Computed values

formula, case, functional, remark, final-state contribution to the Zn 2p3/2 core-level shift relative to the substrate peak [eV]
hydroxylated w-ZnO(0001) with a bridging OH coverage of 5.6 nm⁻², "surface Zn atom (bonded to 4 O; 1.3 Å below the adsorbate-free surface's top heavy atom; one of 2 alike) beside reacted HCl (split into Cl (on Zn) and H (on O)), coverage 0.92 per nm²", r²SCAN ΔSCF on r²SCAN+rVV10 geometries, "its lab check passed, but had no case like this; the slab has an unscreened polarization field; other products may be lower", 0.19